compound, case, theory, remark, E_des(etch product) [eV]
SnF4(001) slab, "reaction Sn(OH)2* + 2 F* → Sn vacancy + SnF2(OH)2(g) at a top Sn atom (originally bonded to 6 F), A = 1.65 nm² per surface cell", HSE06-D3(BJ)//r²SCAN+rVV10, not checked against measurements, 4.63
α-AlF3(01-12) with one added AlF3 unit, "reaction Al(N2H4)2* + 3 F* → AlF3(N2H4)2(g) at the added Al atom (originally bonded to 5 F), 1.92 nm² cell", rev-vdW-DF2//r²SCAN+rVV10, not checked against measurements; a state may be metastable, 4.05
ScF3(100) at its fivefold site, "reaction Sc(OH)* + 2 F* → Sc vacancy + ScF2(OH)(g) at a top Sc atom (originally bonded to 5 F), 1.62 nm² cell", RPBE//r²SCAN+rVV10, not checked against measurements; includes a rearrangement of the surface; the vacancy's form may be peculiar to r2SCAN+rVV10, 4.61
CuBr(110) slab, "reaction Cu(acac)* → Cu vacancy + Cu(acac)(g) at a top Cu atom (originally bonded to 3 Br), A = 1.78 nm² per surface cell", r²SCAN+rVV10, "not checked against measurements; the whole slab distorted, so it may not be the real surface", 2.32
surface-fluorinated bixbyite In2O3(111) (F coverage: 3.4 atoms/nm²), "reaction In(NMe3)* + 3 F* → In vacancy + InF3(NMe3)(g) at a top In atom (originally bonded to 3 O and 3 F), A = 1.78 nm² per surface cell", r²SCAN+rVV10, not checked against measurements; a state may be metastable, 5.70
HfF4 in amorphous form, "reaction Hf(NMe2)3* + F* → Hf vacancy + HfF(NMe2)3(g) at a top Hf atom (originally bonded to 6 F), A = 1.39 nm² per surface cell", r²SCAN+rVV10, not checked against measurements; a state may be metastable; one site of one small amorphous model, 3.43
α-phase PdCl2(110), "reaction Pd(THF)2* + 2 Cl* → Pd vacancy + PdCl2(THF)2(g) at a top Pd atom (originally bonded to 4 Cl), A = 1.55 nm² per surface cell", RPBE//r²SCAN+rVV10, not checked against measurements; a state may be metastable, 0.16
CuCl(110), "reaction Cu(NMe2)* → Cu vacancy + Cu(NMe2)(g) at a top Cu atom (originally bonded to 3 Cl), 1.60 nm² cell", r²SCAN+rVV10, "not checked against measurements; the whole slab distorted, so it may not be the real surface", 3.56
HfOF2 in amorphous form, "reaction Hf(PMe3)* + 4 F* → Hf vacancy + HfF4(PMe3)(g) at a top Hf atom (originally bonded to 6 F), A = 1.39 nm² per surface cell", RPBE//r²SCAN+rVV10, not checked against measurements; one site of one small amorphous model, 0.58
surface-fluorinated monoclinic HfO2(-111) (F coverage: 18.3 atoms/nm²), "reaction Hf(OH)4* → Hf vacancy + Hf(OH)4(g) at a top Hf atom (originally bonded to 6 F; already out on the surface, 6.3 Å from its lattice site), reconstructed surface, 1.31 nm² cell", ωB97M-V//r²SCAN+rVV10, "not checked against measurements; a state is an ion pair, not a neutral adsorbed molecule; a state may be metastable; includes a rearrangement of the surface; the surface has many rebuilt forms, and lower ones may exist; the surface is metastable, as it has a lower form", 4.18
bare β-Ga2O3(010), "reaction GaCl3(DME)* + 3 H* (on O) → Ga vacancy holding 3 H + GaCl3(DME)(g) (DME = 1,2-dimethoxyethane) at a top Ga atom (originally bonded to 3 O), 1.37 nm² cell", RPBE//r²SCAN+rVV10, "not checked against measurements; a state may be metastable; the surface is metastable, as it has a lower form", 0.62
MgF2(110), "reaction MgI2* → Mg vacancy + MgI2(g) at a top Mg atom (originally bonded to 5 F), 1.58 nm² cell", r²SCAN+rVV10, not checked against measurements; a state may be metastable, 3.83
MnCl2(10-14) slab, "reaction Mn(PF3)2* + 2 Cl* → Mn vacancy + MnCl2(PF3)2(g) at a top Mn atom (originally bonded to 5 Cl), A = 1.58 nm² per surface cell", rev-vdW-DF2//r²SCAN+rVV10, not checked against measurements; a state may be metastable, 1.70
F-terminated α-Al2O3(0001) (10.2 F/nm²), "reaction Al(dmae)2* + F* → Al vacancy + AlF(dmae)2(g) (dmae = 2-dimethylaminoethoxide) at a top Al atom (originally bonded to 3 F and 3 O), reconstructed surface, 1.37 nm² cell", RPBE//r²SCAN+rVV10, "not checked against measurements; the surface has many rebuilt forms, and lower ones may exist", 2.59
LaCl3(10-10) slab, "reaction La(CH3COO)3* → La vacancy + La(CH3COO)3(g) at a top La atom (originally bonded to 8 Cl), A = 1.96 nm² per surface cell", r²SCAN+rVV10, not checked against measurements, 5.18
fluorinated rutile SnO2(110) (9.3 F/nm²), "reaction Sn(tfac)2* + 2 F* → Sn vacancy + SnF2(tfac)2(g) (tfac = trifluoroacetylacetonate) at a top Sn atom (originally bonded to 5 O and 1 F), A = 1.29 nm² per surface cell", ωB97M-V//r²SCAN+rVV10, not checked against measurements; a state may be metastable; sensitive to the slab's thickness, 3.07
fluorinated anatase TiO2(101) with an F coverage of 10.3 nm⁻², "reaction TiI* + 3 F* → Ti vacancy + TiF3I(g) at a top Ti atom (originally bonded to 4 O and 2 F), A = 1.16 nm² per surface cell", rev-vdW-DF2//r²SCAN+rVV10, not checked against measurements, 3.04
Cl-terminated (-111) surface of monoclinic HfO2 with 9.2 Cl atoms per nm², "reaction Hf(CNCH3)* + 4 Cl* → Hf vacancy + HfCl4(CNCH3)(g) at a top Hf atom (originally bonded to 4 O and 3 Cl), A = 1.31 nm² per surface cell", r²SCAN+rVV10, not checked against measurements; includes the strain of a crowded layer; may include a rearrangement of the surface, 2.12
ZrF4 in amorphous form, "reaction ZrBr3* + F* → Zr vacancy + ZrFBr3(g) at a top Zr atom (originally bonded to 6 F), A = 1.39 nm² per surface cell", rev-vdW-DF2//r²SCAN+rVV10, not checked against measurements; a state may be metastable; one site of one small amorphous model, 1.33
clean bixbyite Y2O3(111), "reaction Y(tfac)3* + 3 H* (on O) → Y vacancy holding 3 H + Y(tfac)3(g) (tfac = trifluoroacetylacetonate) at a top Y atom (originally bonded to 5 O), A = 1.94 nm² per surface cell", r²SCAN+rVV10, not checked against measurements; a state may be metastable, 6.22
CoCl2(10-14) with one added CoCl2 unit, "reaction Co(NMe3)* + 2 Cl* → CoCl2(NMe3)(g) at the added Co atom (originally bonded to 4 Cl), A = 1.49 nm² per surface cell", HSE06-D3(BJ)//r²SCAN+rVV10, not checked against measurements, 2.10
NiCl2(10-14) with one added NiCl2 unit, "reaction Ni(DME)* + 2 Cl* → NiCl2(DME)(g) (DME = 1,2-dimethoxyethane) at the added Ni atom (originally bonded to 4 Cl), 1.44 nm² cell", rev-vdW-DF2//r²SCAN+rVV10, not checked against measurements, 1.53
MgCl2(10-14) slab, "reaction Mg(tfac)* + Cl* → Mg vacancy + MgCl(tfac)(g) (tfac = trifluoroacetylacetonate) at a top Mg atom (originally bonded to 5 Cl), A = 1.56 nm² per surface cell", rev-vdW-DF2//r²SCAN+rVV10, not checked against measurements, 2.53
BaF2(111) slab, "reaction Ba(CO)* + 2 F* → Ba vacancy + BaF2(CO)(g) at a top Ba atom (originally bonded to 7 F), A = 1.48 nm² per surface cell", HSE06-D3(BJ)//r²SCAN+rVV10, not checked against measurements, 5.86